With RPBE on r2SCAN geometries, we obtain for the recoil ejection of H from the surface of (100)-oriented Si (2×1 reconstruction, starting termination of one H per dimer atom, subsequent HCl uptake of 5.1 nm⁻²) (outward normal impulse on the hydrogen atom, bound to 1 surface silicon atom and recessed 1.55 Å from the highest atom, 1.18 nm² simulation cell at 0 K) (remark: the same calculation in r2SCAN missed its lab check on differences between elements' cohesive energies) an energy cost of removing a neutral hydrogen atom with all atomic positions fixed of 3.65 eV.